First-principles data

Compound; Space group; Case; Theory; Remark; Lattice constant b [Å]; Lattice constant c [Å]; Mean distance from the doped site to its 4 nearest neighbours [Å]; Change in volume per atom [%]
orthorhombic CuGeO3; Pmma; Se substituting for Ge, 25% Se; r2SCAN+rVV10; not the ground state; 2.988; 4.881; 1.940; 1.941